Computed values

When Ge$_{9}$Sn (R3m) is calculated with PW91, the density of states within about 0.4 eV of the Fermi energy is 0.057 states/eV per atom.
When a gallium dopant on a silicon site (site 1 of 4) in Ti$_{3}$IrSi$_{4}$ (Pm) (with 6.25% gallium) is calculated with TPSS, the density of states within about 0.4 eV of the Fermi energy is 0.553 states/eV per atom.
When As substituting for Sn (site 3 of 4) in GeSn4 (C2/m) (1 in 24) is calculated with DFT (PBE), the density of states within about 0.4 eV of the Fermi energy is 0.151 states/eV per atom.
We ran DFT (PBEsol) on a neutral Co vacancy in CoNiSi4 (P4/mmm) (24-atom cell) and found that its density of states within about 0.4 eV of the Fermi energy is 0.233 states/eV per atom.
When TaMoS4 (P-6m2) is calculated with DFT (PBEsol), the density of states within about 0.4 eV of the Fermi energy is 0.331 states/eV per atom.
When Ti$_{12}$In$_{2}$GaSn (P$\bar{6}$m2) is calculated with DFT (r2SCAN), the density of states within about 0.4 eV of the Fermi energy is 0.983 states/eV per atom.
We ran LAK on V$_{2}$SnMoO$_{8}$ (Immm) and found that its density of states within about 0.4 eV of the Fermi energy is 0.240 states/eV per atom, its spin polarization near the Fermi level is 99.98 % and its highest spin magnetic moment among all atomic sites is 1.342 μB.
We ran PBE+D3(BJ) on an arsenic dopant on a sulfur site in Nb$_{2}$SSe$_{3}$ (P3m1) (substituted fraction x = 1/4) and found that its density of states within about 0.4 eV of the Fermi energy is 0.659 states/eV per atom.
When a scandium dopant on a zirconium site in ZrTa$_{2}$C$_{3}$ (P$\bar{3}$m1) (substituted fraction x = 1/4) is calculated with DFT (PBEsol), the density of states within about 0.4 eV of the Fermi energy is 0.276 states/eV per atom.
When HfTaNbC$_{3}$ (Imm2) is calculated with rev-vdW-DF2, the density of states within about 0.4 eV of the Fermi energy is 0.289 states/eV per atom.
We ran DFT (PBE) on a zirconium dopant on a titanium site (site 2 of 2) in WTi$_{3}$C$_{4}$ (R$\bar{3}$m) (substituted fraction x = 1/12) and found that its density of states within about 0.4 eV of the Fermi energy is 0.287 states/eV per atom.
We ran r²SCAN+D3(BJ) on a cadmium dopant on a lead site in La$_{5}$Pb$_{3}$ (P6$_{3}$/mcm) (with 16.7% cadmium) and found that its density of states within about 0.4 eV of the Fermi energy is 1.023 states/eV per atom.